1. B3 Lu2 (space group R-3m, No. 166): r2SCAN shear modulus 80 GPa, Young's modulus 201 GPa